Simulation summary

crystal, space group, system, method, calculated direct band gap [eV]
Cd4SrO5, I4/m, -, DD-r2SCANH, 2.819
orthorhombic Sb2Se5, Fdd2, -, MS0, 1.662
monoclinic Ag2Ga2Se3Te, C2, on the lattice of Ag2Al2TeSe3, HSE12s, 1.484
trigonal Hg2MgSe8Zn5, P3m1, on the lattice of MgHg2Zn5S8, revTPSS, 0.594